YNi2Ga3 (P6/mmm)
functional: r2SCAN
density of states at the Fermi level: 0.38 per eV per atom

Ti6AlGe3 (Cmcm)
functional: r2SCAN
density of states at the Fermi level: 0.72 per eV per atom